Simulation summary

amorphous In-Ga oxide (In:Ga = 1:2), Ga atom (bonded to 4 O at 1.78 to 1.87 Å), defect-free, quenched sample 8
functional: r2SCAN with semicore states
remark: such values missed their lab check; a learned potential made the glass; the sign means little, as η is near 1
⁷¹Ga quadrupolar coupling constant C_Q: -19.4 MHz

amorphous GaZnO_x (Ga/Zn = 5/1), Ga atom (bonded to 5 O at 1.83 to 2.25 Å), defect-free, quenched sample 4
functional: LAK on r2SCAN geometries
remark: such values missed their lab check; a learned potential made the glass
⁷¹Ga quadrupolar coupling constant C_Q: 24.6 MHz

amorphous Ga2O3, Ga atom (bonded to 4 O at 1.82 to 1.88 Å) (the lower in coupling of 2 such), defect-free, quenched sample 6
functional: r2SCAN with semicore states
remark: such values missed their lab check; a learned potential made the glass; the sign means little, as η is near 1
⁷¹Ga quadrupolar coupling constant C_Q: -13.0 MHz

amorphous multicomponent oxide with In, Ga and Zn cations in a mole ratio of 2:3:1, Ga atom (bonded to 4 O at 1.78 to 1.89 Å), defect-free, quenched sample 5
functional: r2SCAN with semicore states
remark: such values missed their lab check; a learned potential made the glass
⁷¹Ga quadrupolar coupling constant C_Q: -21.3 MHz

amorphous multicomponent oxide with In, Ga and Zn cations in a mole ratio of 1:4:1, Ga atom (bonded to 4 O; 2.67 Å from the defect) at interstitial H (charge +1; as a hydroxyl; nearest metals Zn at 2.5 Å, Ga at 2.5 Å, Ga at 2.6 Å, Zn at 2.6 Å and Ga at 2.7 Å)
functional: LAK on r2SCAN geometries
remark: such values missed their lab check; a learned potential made the glass
⁷¹Ga quadrupolar coupling constant C_Q: 7.1 MHz

amorphous InGaO_x (In/Ga = 2/1), Ga atom (bonded to 5 O; 2.93 Å from the defect) at interstitial H (charge -1; as H on metal; nearest metals In at 1.8 Å, Ga at 2.5 Å, Ga at 2.8 Å, Ga at 2.9 Å and Ga at 3.0 Å)
functional: r²SCAN
remark: such values missed their lab check; a learned potential made the glass; usually not the lowest form at this charge; includes a lasting rearrangement of the glass
⁷¹Ga quadrupolar coupling constant C_Q: 24.0 MHz
EFG asymmetry parameter η: 0.83

amorphous InGaO_x (In/Ga = 1/1), Ga atom (bonded to 5 O; 3.03 Å from the defect) at interstitial H (charge -1; as a hydroxyl; nearest metals Ga at 2.4 Å, In at 2.7 Å, In at 2.8 Å, Ga at 3.0 Å and Ga at 3.1 Å)
functional: LAK on r2SCAN geometries
remark: such values missed their lab check; a learned potential made the glass; it may ionize in a larger cell; metals trap two of the electrons, and in HSE06 such forms are almost never as stable as charge +1
⁷¹Ga quadrupolar coupling constant C_Q: 20.8 MHz

amorphous InGaO_x (In/Ga = 1/5), Ga atom (bonded to 4 O at 1.81 to 1.87 Å) (the higher in coupling of 2 such), defect-free, quenched sample 6
functional: r2SCAN with semicore states
remark: such values missed their lab check; a learned potential made the glass
⁷¹Ga quadrupolar coupling constant C_Q: -15.8 MHz